DFT results

- V_O with added F near the a-La₂O₃/a-SiO₂ interface, z = 3.1 Å into amorphous La₂O₃, with z = 0 at interface 1: r2SCAN (remark: one site in one model; the glass itself may hold the carrier; the same calculation in HSE06 missed its lab check) transition level above valence band of amorphous La2O3 (+1/0) 3.36 eV